Computed values

TM run on MgCo (Fd-3m, No. 227), neutral cobalt monovacancy (site 1 of 2), 24-site supercell finished: DOS within ~0.4 eV of EF = 0.829 states/eV per atom, electron spin polarization in an energy window around EF = -46.46 %, net magnetic moment of the simulation cell (spin only) = 15.99 μ_B, largest on-site spin moment = 1.700 μ_B
optPBE-vdW run on Ag2MnI4 (P-42m, No. 111), copper-on-manganese substitution, sublattice concentration 1/4 (remark: doubtful) finished: net magnetic moment of the simulation cell (spin only) = 14 μ_B
GGA-PBEsol run on RbGaP (C2/m), (010) surface, 5.9 Å film finished: E_surf = 0.4 J/m²
HSE06 hybrid DFT run on AgAlTe2, (010) film, about 9 Å thick ({110} on the underlying cubic axes), with Se for the outermost Te finished: calculated E_gap = 1.9 eV
GGA-PBEsol run on TiNiGe half-Heusler (110) surface, 7.9 Å thick finished: electron affinity χ = 4.1 eV
vdW-DF3-opt1 run on LaYRuPd (110) surface (F-43m, No. 216), 4.9 Å thick (remark: doubtful: it includes the strain energy of another functional's geometry) finished: E_surf = 1.1 J/m²
PET-OMat-S (machine-learned potential) run on Ge2SbSe3 (P-1), neutral Sb interstitial, 36-atom cell, from the pure elements (remark: doubtful: it includes the strain energy of another functional's geometry) finished: ΔEf = 1.3 eV
MACE-MPA-0 (machine-learned potential) run on InAl3P2Sb2 (Cmm2, No. 35) finished: heat of formation = -0.3 eV atom⁻¹
GGA-PBEsol run on Ba4LaSn3O12 (Im-3m, No. 229), neutral oxygen monovacancy (next to 1 Sn), 40-site supercell finished: maximum change in position of a host atom = 0.302 Å
GGA-PBEsol run on Pt2Ni5 (I4/mmm), (101) surface, 7.9 Å film finished: average nearest-neighbor distance = 2.418 Å, z_max − z_min of the slab's atomic positions = 6.904 Å, shortest interatomic distance d_min = 2.345 Å
r2SCAN meta-GGA run on Sn4Bi2P (R-3m), (10-11) surface, 3.7 Å film finished: average nearest-neighbor distance = 2.870 Å, z_max − z_min of the slab's atomic positions = 2.595 Å, shortest interatomic distance d_min = 2.729 Å
r2SCAN meta-GGA run on Ba4AgGe (C2/c, No. 15), neutral barium monovacancy (site 1 of 2), pure-element reservoirs, 24-atom supercell (remark: doubtful: it includes the strain energy of another functional's geometry) finished: ΔEf = 0.3 eV
GGA-PBEsol run on Mg3Pd4Al2 (11-20) surface (P-3m1, No. 164), 8.7 Å thick (remark: doubtful) finished: DOS within ~0.2 eV of EF = 0.465 states/eV per atom
PET-MAD-S 1.6 (machine-learned potential) run on Ta3W (R-3m) finished: atomic volume = 17 Å³ per atom
HSE06 hybrid DFT run on FeCoNi3Pt3 (C2/m) finished: bulk modulus = 182 GPa
LAK run on ordered Si0.5Sn0.5 (110) surface (Pnnm, No. 58), H-terminated 9.8 Å slab (remark: doubtful: it includes the strain energy of another functional's geometry) finished: surface formation energy with respect to the bulk and H2 molecules = 0.364 J/m²
r2SCAN meta-GGA run on La3Zn8In3 (C2/m, No. 12), cadmium-on-indium substitution (8-fold site), sublattice concentration 1/6 finished: DOS within ~0.4 eV of EF = 0.486 states/eV per atom
GGA-PBEsol run on double perovskite La2NiTiO6 (remark: doubtful: two programs disagree under PBEsol) finished: calculated E_gap = 0.9 eV
GGA-PBEsol run on Ga6N3P2As (Pm, No. 6) finished: DOS within ~0.4 eV of EF = 0.042 states/eV per atom
r2SCAN meta-GGA run on Hf2Au8Zn (C2/m, No. 12) finished: DOS within ~0.4 eV of EF = 0.299 states/eV per atom
GGA-PBEsol run on YNbN2 (Pnma, No. 62) finished: DOS within ~0.4 eV of EF = 0.291 states/eV per atom
DFT-LDA run on In5Ga3Se4S4 (P3m1, No. 156), neutral indium monovacancy (site 1 of 5), pure-element reservoirs, 48-atom supercell (remark: doubtful: it includes the strain energy of another functional's geometry) finished: ΔEf = 2.5 eV
r2SCAN meta-GGA run on Sc3Sn (Pm-3m) finished: atomic volume = 23 Å³ per atom
HISS run on orthorhombic BTO, iridium-on-titanium substitution, sublattice concentration 1/6 finished: calculated occupied-unoccupied gap = 2.294 eV, net magnetic moment of the simulation cell (spin only) = 1 μ_B, largest on-site spin moment = 0.575 μ_B